Calculated properties

Crystal; Symmetry; System; Theory; Result
ilmenite NaNbO3; -; under biaxial strain of -1% in the (0001) plane; vdW-DF2; "energy relative to the unstrained cell 2.380 meV/atom; mean in-plane stress, positive in tension -2.666 GPa"
Ba2PtAl2; R-3m; -; HSE; formation energy -0.64 eV per atom
Zn3Se2Te; P3m1; -; Stillinger-Weber (force field); lowest optical phonon at the zone centre (negative if imaginary) 61.53 cm⁻¹
Cu2In2SeSTe2; C2; -; r²SCAN; volume 26.4 Å³ per atom